DFT results

r2SCAN gives monoclinic AlBiO3 (#12) (under biaxial strain of -1% in the (001) plane) a theoretical minimum vertical band gap of 3.315 eV.
HSE12s+SOC gives tetragonal SrCuNiP2 (#119) a mean atomic volume of 15.7 A^3/atom.
HISS gives Ga2NSb (Pmc21) (-1.2% uniaxial strain along [100]) a near-Fermi-level density of states (DOS, window half-width ≈ 0.2 eV) of 0.107 states/eV per atom, a strain-induced change in total energy of 1.113 meV atom⁻¹ and a σ_uniaxial (tensile > 0) of -1.529 GPa.
AM05 gives Cu3Au-type NbIr3 (under biaxial strain of +1.5% in the (001) plane) a theoretical band gap of 0.00 eV.
r2SCAN+D3(BJ) gives KRbAl2Te4 (P2/m) (remark: without LO-TO splitting) a highest optical phonon frequency at Γ of 370 1/cm.
r2SCAN gives V2TaSi2 (P4/mbm) a ρ of 8.115 g cm⁻³, a mean NN distance of 2.454 Å, a unit-cell edge length a of 6.564 Å, a unit-cell edge length c of 3.219 Å and an average distance from the Ta site to its 4 nearest neighbors of 2.584 Å.
HSE06 predicts that hexagonal vanadium phosphide (VP) (#194) (starting prototype: wurtzite) has a theoretical band gap of 0.00 eV.
PBEsol gives zinc blende magnesium selenide (#216) a mean atomic volume of 26.1 A^3/atom.
PET-MAD-S 1.6 (machine-learned potential) predicts that PbZn3SSe3 (Pmm2) has an E_f of -0.72 eV per atom.
r2SCAN predicts that monoclinic MnRuBi4 (#10) (remark: not the ground state; doubtful) has an E_f of 0.10 eV per atom.
r2SCAN predicts that monoclinic Ba4Cd2Sb3P (#8) (at the lattice parameters of Ba4Zn2Sb3P) (remark: without LO-TO splitting) has a highest optical phonon frequency at Γ of 245 1/cm.
r2SCAN gives scheelite-type yttrium orthovanadate (#88) a Voigt–Reuss–Hill shear modulus of 64.64 GPa, an E_VRH of 170.3 GPa, a C11 of 256.9 GPa, a C12 of 127.5 GPa and a C13 of 103.0 GPa. Measurements on YVO4 (I41/amd) find a Young's modulus of 133 GPa.
PBEsol gives Sc2CuGa3 (P3m1) an E_f of -0.61 eV per atom.
PET-OMat-S+D3(BJ) (machine-learned potential) predicts that rhombohedral Mg2HgZn2Se5 (#160) (uniaxial strain ∥ [11-20]: +3%) has a mean atomic volume of 25.5 A^3/atom.
PET-OMAD-S (machine-learned potential) gives tetragonal Zn3TiRh4 (#123) a C44 of 104.0 GPa, a ν (Hill average) of 0.320, a speed of sound (longitudinal, polycrystalline) of 5.400 km s⁻¹, a polycrystalline shear wave velocity of 2.779 km s⁻¹ and a Debye temperature (elastic) of 390.8 K.
r2SCAN predicts that trigonal In2Ga2PSb3 (#156) (at the lattice parameters of In2Ga2AsSb3) has a minimum optical phonon frequency ω_min at the Γ point (imaginary modes negative) of 30.88 1/cm.
HSE06 gives hexagonal silver fluoride (AgF) (#194) (remark: doubtful: it relaxed to a cell whose proportions differ from the given one's by over 8%; without LO-TO splitting) a highest optical phonon frequency at Γ of 321 1/cm.
MACE-MPA-0 (machine-learned potential) gives rhombohedral Sc3Bi2AgSe8 (#160) a minimum optical phonon frequency ω_min at the Γ point (imaginary modes negative) of 40.07 1/cm.
TPSS gives CaTiZnGa (F-43m) an E_f of -0.11 eV per atom.
PBEsol+D3(BJ) gives monoclinic MgZnSn2As4 (#7) a theoretical band gap of 0.32 eV.
rVV10 predicts that rhombohedral niobium ditelluride (NbTe2) (#160) has a minimum optical phonon frequency ω_min at the Γ point (imaginary modes negative) of 92.35 1/cm.
mBEEF predicts that tetragonal CsF2 (#139) has a near-Fermi-level density of states (DOS, window half-width ≈ 0.2 eV) of 0.624 states/eV per atom and a ⟨v_F⟩ of 3.733 10⁵ m/s.
PBEsol+DMFT gives rhombohedral HgMn3S2Te2 (#160) (at the lattice parameters of HgZn3S2Te2) a maximum long-time d-shell magnetic moment in the paramagnetic phase of 4.463 μ_B and an instantaneous d-shell moment (maximum over sites) of 4.511 μ_B.
HISS predicts that rhombohedral Ga2AlB2Sb5 (#160) has a mean atomic volume of 24.0 A^3/atom.
r2SCAN predicts that V2AlC (R3m) has a mean atomic volume of 11.8 A^3/atom.
r2SCAN gives SnSi4C (Imm2) (at 8 GPa) a longest Sn bond length in the first coordination shell of 2.208 Å and a ΔV/V_0 of -6.989 %.
r2SCAN gives tetragonal TiAu4Al3 (#123) a ρ of 11.70 g cm⁻³, a mean NN distance of 2.757 Å, a unit-cell edge length a of 4.335 Å, a unit-cell edge length c of 6.922 Å and an average distance from the Au site to its 8 nearest neighbors of 2.774 Å.
PET-OMat-S (machine-learned potential) predicts that Ti6AlSi (P-6m2) has an E_f of -0.37 eV per atom.
PBEsol gives CsGaSbH (P3m1) (remark: doubtful: two programs disagree under PBEsol) a static relative permittivity of 13.1.
PET-OMat-S (machine-learned potential) gives orthorhombic ZrIrPtAu (#47) an E_f of -0.71 eV per atom.
PBEsol predicts that tetragonal AgCu2PTe4 (#121) has a minimum optical phonon frequency ω_min at the Γ point (imaginary modes negative) of 31.22 1/cm, a Tr(κ_L)/3 at 300 K of 2.837 W/m-K, a lattice thermal conductivity perpendicular to the c axis at 300 K of 3.027 W/m-K, a κ_L along the c axis at 300 K of 2.458 W/m-K and a κ_l,avg (300 K, no isotope scattering) of 2.862 W/m-K.
r2SCAN predicts that tetragonal TaVTi4Ga2 (#139) (under biaxial strain of -2% in the (001) plane) has a minimum optical phonon frequency ω_min at the Γ point (imaginary modes negative) of 90.75 1/cm.